Simulation summary

| formula | system | method | remark | distance from Y to its nearest neighbor [Å] |
|---|---|---|---|---|
| extra Y atom in OSG (SiCOH) with a CH3:Si ratio of 1:3 | charge state q = +1, lowest-energy site per supercell, averaged over supercells | DFT-r2SCAN | this method missed its lab check; the glass is a bond-switching model | 2.06 |